clean (0001) surface of ruthenium, gain peak (mostly the antisymmetric deformation of CH3 bonded to C) in the infrared difference spectrum (after less before, reacting groups only, field normal to the surface, 20 cm-1 line width) of the step AlMe2(OiPr) → AlMe(OiPr)* + Me*, cell covering 1.0 square nanometres
functional: r2SCAN+rVV10
remark: such values missed their lab check in r2SCAN+rVV10; the product may have lower forms
harmonic frequency: 1468 cm^-1

shorted metal-ferroelectric-metal structure of Pca2_1 Hf0.5Zr0.5O2(001) with W(110) as top and bottom electrodes, 8 cation planes thick, ordered alloy, bcc W strained to fit the film, abrupt single-domain model, polarization counted from cubic fluorite, with Sr in place of all the outermost cations and 1 O removed for each outermost cation at its top interface, polarized away from the top interface
functional: TASK on r2SCAN+rVV10 geometries
remark: the same calculation in HSE06 missed its lab check
n-type SBH (polarization away from the interface): 1.28 eV
Φ_n (P pointing toward the interface): 2.43 eV
p-type Schottky barrier with polarisation pointing away from the interface: 4.07 eV
E_F − E_V at the interface that the polarisation points towards: 2.92 eV

In-site-doped In2O3 (Ia-3) with [Lu]/([Lu] + [In]) = 1.56% (4.8×10²⁰ cm⁻³), periodic array of neutral dopants, site beside 6 O, at the undoped r2SCAN lattice, site symmetry 2
functional: r2SCAN
remark: not checked against measurements; another form is close in energy, and other methods may prefer it
linear lattice strain per unit dopant concentration: 0.45 Å^3
calculated bandgap variation arising from impurity-induced lattice strain alone: -0.004 eV

crystalline silicon (Fd-3m) with 3.9×10²⁰ cm⁻³ of beryllium impurities occupying 0.781% of the lattice sites, neutral dopants on a regular lattice, r2SCAN cell of the dopant-free crystal, SOC off
functional: HSE06 on r2SCAN geometries
remark: this method missed its lab check
calculated Δ(E_C − E_V) on doping for the host-like band edges: -0.131 eV

reaction Rh(hfac)(CO)2* + O* → Rh(CO)2* + CF3C(O)2CHC(CF3)O* on Rh(100), hfac: hexafluoroacetylacetonate
functional: harmonic transition-state theory on optB88-vdW//rev-vdW-DF2
remark: the same calculation in rev-vdW-DF2 missed its lab check on barriers; only an estimate, as no saddle converged
base-10 logarithm of the per-site forward rate constant in s⁻¹ at 200 °C and unit coverages: 1.0
base-10 logarithm of the per-site forward rate constant in s⁻¹ at 300 °C and unit coverages: 3.1
base-10 logarithm of the per-site forward rate constant in s⁻¹ at 400 °C and unit coverages: 4.6
log10 of the backward rate constant in site⁻¹ s⁻¹ at 300 °C and unit coverages: 10.3

monoclinic Ga2O3, fluorine dopant on an oxygen site paired with a calcium dopant on a gallium site, ground-state configuration in each charge state
functional: HSE06
remark: the supercell may bias an open shell's anisotropy; it may have changed its form; not checked against measurements
change in defect formation energy at -2% biaxial strain in the (001) plane for charge state +1, with the Fermi level at the VBM: 445 meV

interstitial C atom close to the interface between SiO2 and 4H-SiC(11-20), d = 0.7 Å into 4H-SiC (interface 2), q = +2: 1 C + 3 Si bonded, q = -2: 1 C + 3 Si bonded
functional: HISS
remark: one site in one model; includes a wider rearrangement of the stack; the defect moves or rebonds away from this site; not converged with the cell's size; the same calculation in HSE06 missed its lab check
position of the 0/-2 charge transition level relative to the valence-band maximum of 4H-SiC: 2.89 eV

hydroxylated (-111) surface of monoclinic HfO2 with 2.3 terminal and 2.3 bridging OH groups per nm², C atom (in C2H6Al; bonded to 3 H and Al) of the adsorbed product of the step O-H* + AlMe3 → O-AlMe2* + CH4, surface coverage 0.76 nm⁻²
functional: r2SCAN ΔSCF on r2SCAN+rVV10 geometries
remark: not checked against measurements; the product may have lower forms
C 1s BE shift from the vapor-phase AlMe3 value for C with bonds to 3 H and Al: -1.10 eV
C 1s core-level shift in the initial-state approximation, referenced to C bonded to 3 H and Al in gaseous Al(CH3)3: -0.21 eV
final-state effect on the carbon 1s binding-energy shift relative to carbon bonded to 3 H and Al in gas-phase TMA: -0.89 eV

Pt on Ni's site in amorphous Ni60Nb40, mean over sites
functional: PBEsol on r2SCAN geometries
remark: not checked against measurements; a learned potential made the glass; only 2 sites gave a value; sites were chosen for an easy hop of the host's atom
defect-pair binding energy with a neighbouring V_Ni (positive: attractive, negative: repulsive): 0.19 eV
E_m into a neighbouring V_Ni: 0.34 eV

the aqueous equilibrium [Sc(C4H5O6)(H2O)6]²⁺ ⇌ [Sc(C4H4O6)(H2O)4]⁺ + 2 H2O + H⁺, ligand, in any protonation state: L-tartrate
functional: r2SCAN-D4/SMD//B3LYP-D4 with 12 explicit outer waters
remark: the same calculation in ωB97M-V/SMD missed its lab check; the method's mean absolute error on like measurements is 2.6 log units
pKa (25 °C): -2.4

F-doped α-Ga2O3 (R-3c) with 4.17% of the O sites substituted (2.6×10²¹ cm⁻³), neutral dopants on a regular lattice, r2SCAN cell of the dopant-free crystal, SOC off
functional: LAK on r2SCAN geometries
remark: not checked against measurements
Fermi level relative to the conduction band minimum in the rigid-band model of the undoped host with the same number of electrons: 1.784 eV
rigid-band density of states at the Fermi level of the undoped host at the same electron concentration: 3e+21 per eV per cm³

the reaction SiH2Cl2* → SiH2Cl* + Cl* on Ni/Si-terminated NiSi(111) precovered with 1.9 (Cp) per nm², 1.54 nm² cell
functional: rev-vdW-DF2
remark: this method missed its lab check on clean surfaces' barriers; an adsorbed state may be short-lived; getting through the layer probably has a higher barrier; only an estimate, as no saddle converged
barrier height from the adsorbed reactant to the transition state: 0.04 eV

Ti5Si3 (P63/mcm, #193), rhodium dopant on a titanium site, most stable of the symmetry-inequivalent sites
functional: PBEsol on r2SCAN geometries
remark: not checked against measurements
solution energy of Rh relative to bulk Rh and bulk Ti: -0.01 eV

an interstitial O2 molecule in amorphous Ga-Zn oxide (Ga:Zn = 2:1), at a site beside a void where it rests at charge 0 as a triplet O2 molecule, with O bonded to no metal, and O bonded to no metal, Fermi level at the conduction band minimum, against O2 gas
functional: HSE06
remark: a learned potential made the glass; not checked against measurements, and a related check on crystals missed; without dispersion; one site in one model
ΔE_f (charge 0): 0.46 eV
ΔE_f (charge -1): 0.06 eV
ΔE_f (charge -2): -0.85 eV

amorphous In-Ga-Zn-O (In:Ga:Zn = 3:2:1), Zn atom (bonded to 4 O at 1.92 to 1.96 Å), non-defective cell, melt-quench realization 7
functional: HSE06 on r2SCAN geometries
remark: such values missed their lab check; a learned potential made the glass
⁶⁷Zn quadrupolar coupling constant C_Q: 7.9 MHz

surface reaction SiH3CH3_ad → SiH2CH3_ad + H_ad on Si-terminated MoSi2(112) (tetragonal phase) in the presence of 16.9 coadsorbed F per nm², 1.24 nm² of surface per periodic cell
functional: r2SCAN+rVV10//rev-vdW-DF2
remark: not checked against measurements; the surface itself rearranges; the layer rearranges into a higher form than its reference, and a lower one may exist; an adsorbed state may be short-lived; the layer has a lower arrangement that the search missed; may include a further rebuilding of the surface
reaction energy E_rxn, non-interacting separate adsorbates: 0.35 eV

TiN(111)/o-Hf0.5Zr0.5O2/TiN(111) capacitor with 5.6 excess O atoms/nm², Zr atom (bonded to 8 O at 2.01 to 2.44 Å; bonded to the added O; 2.8 Å into the orthorhombic Hf0.5Zr0.5O2 from the electrode's outer plane that the polarization points away from) at interstitial O (1.5 Å into the orthorhombic Hf0.5Zr0.5O2 from the electrode's outer plane that the polarization points away from) in a stack
functional: PBEsol ΔSCF on r2SCAN geometries
remark: atoms' shifts narrowly missed their lab check; one small model of the interface; the oxide has a head-to-head domain wall; includes a wider rearrangement of the stack; atoms move off their sites; a final state screened by an electron from the metal, up to 1 eV under the poorly screened one; the oxide's binding energies are probably too high
shift in Zr 3d core-electron binding energy (CEBE) on going from ZrF4 gas (vacuum-level zero) to the solid (Fermi-level zero): -9.11 eV

amorphous SiO2 with 4.1 Si-CH3 groups/nm², surface Si atom (bonded to 4 O; 3.1 Å below the adsorbate-free surface's top heavy atom) beside reacted Hf(OiPr)4 (split into C9H21HfO3 (on O) and C3H7O (on Si)), surface coverage 0.34 nm⁻²
functional: r2SCAN ΔSCF on r2SCAN+rVV10 geometries
remark: its lab check passed, but had no case like this; one small patch, and a learned potential made the glass; other products may be lower
BE(Si 2p3/2) relative to E_vac of the surface prior to adsorption (single-line experimental calibration): 108.14 eV
XPS chemical shift of Si 2p3/2 from the substrate component: 0.05 eV
initial-state term of ΔE_B(Si 2p3/2) relative to the substrate line: 0.07 eV
relaxation contribution to the Si 2p3/2 chemical shift with respect to the substrate peak: -0.02 eV

N,H-codoped tetragonal ZrO2 (P42/nmc) with anion-site fractions of 3.12% N and 3.12% H, fully relaxed Zr32O60N2H2 supercell
functional: HSE06 on r2SCAN+rVV10 geometries
remark: not checked against measurements
highest occupied electronic level measured from that of the polar Pca2_1 structure, with energies lined up at the anions: 0.07 eV
conduction-band offset relative to the polar Pca21 phase (anion-aligned): 0.00 eV

ZrN (Fm-3m, #225), compressed along the [110] axis, cell otherwise free to relax
functional: r2SCAN
remark: past the first instability in r2SCAN
interatomic distance of the most elongated Zr-N neighbor pair at 22% strain in compression: 2.284 Å
interatomic distance of the most elongated Zr-N neighbor pair at 24% strain in compression: 2.292 Å
interatomic distance of the most elongated Zr-N neighbor pair at 26% strain in compression: 2.312 Å
interatomic distance of the most elongated Zr-N neighbor pair at 28% strain in compression: 2.330 Å
interatomic distance of the most elongated Zr-N neighbor pair at 28.5% strain in compression: 2.337 Å
interatomic distance of the most elongated Zr-N neighbor pair at 29% strain in compression: 2.341 Å

Si dangling bond (backed by two O and one Si) with added S near the interface of SiO2 on Si(110), a-SiO2 side of interface 1, d = 1.4 Å
functional: r2SCAN
remark: one site in one model; a metastable level in HSE06; a lower structure may be missing; the passivant also bonds to other atoms; the same calculation in HSE06 missed its lab check
ε(+1/0) − E_VBM, Si: 0.05 eV

amorphous In-Zn oxide (In:Zn = 5:1), O atom (bonded to 3 In; 2.98 Å from the defect) at an O vacancy holding two H (charge 0; as two H on metals; the missing O was bonded to 3 In; nearest metals In at 2.0 Å, In at 2.3 Å, In at 2.5 Å, Zn at 2.9 Å and In at 3.4 Å)
functional: LAK on r2SCAN geometries
remark: such values missed their lab check; a learned potential made the glass
¹⁷O C_Q: 5.22 MHz

Li/Sc co-doped rocksalt ZnO with 4.17% Li and 4.17% Sc on the cation sites, zero stress, one Zn44Li2Sc2O48 special quasirandom structure (SQS)
functional: r2SCAN
remark: the same calculation in r2SCAN+rVV10 missed its lab check
relative energy (wurtzite phase = 0): 155.5 meV per formula unit

bond cleavage in CH3CH2OH* yielding CH3CH2O* and H* on the (110) facet of Mo after preadsorption of 2.3 C5H4Et per nm², 1.75 nm² of surface per periodic cell
functional: optB88-vdW//rev-vdW-DF2
remark: the same calculation in rev-vdW-DF2 missed its lab check on clean surfaces' barriers
barrier height from the adsorbed reactant to the transition state: 0.13 eV
reverse activation barrier from the separately adsorbed products: 1.95 eV

gas-phase ligand-exchange reaction InF3 + BBr3 → InBrF2 + BBr2F
functional: CCSD(T)//ωB97X-D3(BJ)
remark: not checked against measurements
H(products) − H(reactants) at 298 K: -147.8 kJ/mol

Hf2Si2O5N2 in non-crystalline form, reaction Hf-N + H2 → Hf-H + H-N of one molecule with one Hf-N bond, attack on Hf bonded to 4 O and 1 N, at one 2.05 Å bond chosen for a low-energy TS, the leaving N linked to 1 Si and 2 Hf with angles of 99° and 122° to that bond
functional: rev-vdW-DF2 on r2SCAN+rVV10 geometries
remark: the same calculation in r2SCAN+rVV10 missed its lab check on reaction energies; a learned potential made the glass; other bonds change too; the search is unsure in glasses with a metal; the attacked bond doesn't fully break
E(product) − E(empty glass) − E(free molecule): 0.22 eV

V_O–2H complex near the Al2O3/In0.5Ga0.5As(110) interface, on the amorphous Al2O3 side, 0.3 Å from interface 1 between Al2O3 and the top (110) face of In0.5Ga0.5As
functional: r2SCAN
remark: one site in one model; includes a wider rearrangement of the stack; not checked against measurements
passivation reaction energy E_r (products minus reactants) using H2 molecules as the reference, with the Fermi level halfway between the In0.5Ga0.5As band edges: 0.22 eV

a single Bi adatom at an A step (with a square microfacet) of Au(111)
functional: transition-state theory on r2SCAN+rVV10
remark: this method missed its lab check on barriers; only a scale, as the barrier is under 3 kT
terrace diffusion hop rate per path at 400 °C: 1.3e+11 s⁻¹

RhF6···CH3SH precursor complex on the gas-phase protolysis pathway to Rh(CH3S)F5 + HF, on the quartet potential energy surface
functional: ωB97X-D3(BJ)
d(Rh–F) for the bond broken by the reaction: 1.93 Å
Mayer bond order of the Rh–F bond broken in the reaction: 0.59
d(H–S) for the bond broken by the reaction: 1.39 Å
Mayer bond order of the H–S bond broken in the reaction: 0.83
Rh–S distance (bond formed in the reaction): 3.60 Å
Mayer bond order (MBO) of the Rh–S bond created during the reaction: 0.02

diffusion of the interstitial Cl along the Σ7 (21-30) twin boundary in WC-type TaN
functional: PBEsol
remark: not checked against measurements; a path might leave an antisite behind
migration activation energy E_a,m parallel to [4-510]: 6.43 eV

Hf0.5Zr0.5O2/SiO2 gate stack on Si(001), O atom (bonded to 3 Zr at 2.04 to 2.48 Å; 2.4 Å from the defect's centre; 3.7 Å into the amorphous Hf0.5Zr0.5O2 from the SiO2/Hf0.5Zr0.5O2 interface nearest the channel's lower face) at an O vacancy (charge 0; 2.8 Å into the amorphous Hf0.5Zr0.5O2 from the SiO2/Hf0.5Zr0.5O2 interface nearest the channel's lower face) in a stack
functional: HSE06 ΔSCF
remark: atoms' shifts narrowly missed their lab check; one small model of the interface; includes this model's interface dipole
O 1s XPS chemical shift from the mean line inside the amorphous SiO2 on the top face of the channel in the defect-free stack: -1.71 eV

cubic Y2O3 (Ia-3), Al on Y's site, charge +1, C1 but nearly C2 symmetry
functional: r2SCAN
average Al–O bond length over 4 bonds to the defect Al: 1.852 Å
net spin magnetic moment: 1 μB